{"formula": "Ba3SrMg2Si4O14", "sg": "Cm", "xc": "hybrid DFT (HSE06)", "calculated minimum direct energy gap [eV]": 6.41, "calculated E_gap with SO coupling [eV]": 6.27}